At the ωB97X-D3(BJ) level, the gas-phase proton-transfer reaction GeClF₃ + HF → GeF₄ + HCl shows a Ge-F distance (new bond in the first product) of 1.70 Å, a Ge-F Mayer bond order (new bond in the first product) of 1.07, a Hirshfeld charge on the Ge in the first product of 0.77 e, a H-Cl distance (new bond in the second product) of 1.28 Å and a H-Cl Mayer bond order (new bond in the second product) of 0.99.